When an O atom (bonded to 2 In and 2 Zn; 3.86 Å from the defect) at interstitial H (charge +1; as a hydroxyl; nearest metals Zn at 2.4 Å, Ga at 2.5 Å, In at 2.7 Å, In at 2.7 Å and In at 3.0 Å) in amorphous indium gallium zinc oxide with an atomic ratio of In:Ga:Zn = 5:1:6 is calculated with HSE06 on r2SCAN geometries (remark: such values missed their lab check; a learned potential made the glass; includes a lasting rearrangement of the glass), the quadrupole coupling C_Q of ¹⁷O is 2.45 MHz.